Computed values

## Ti5Si3 (P63/mcm), N at a vacancy of Si near Si on Ti's site, replacing one 4d Ti atom
RPBE results
remark: not checked against measurements; probably only metastable against splitting into two defects
formation energy relative to that of interstitial N next to a vacancy of Ti, vacancy on the 4d Ti site: -0.36 eV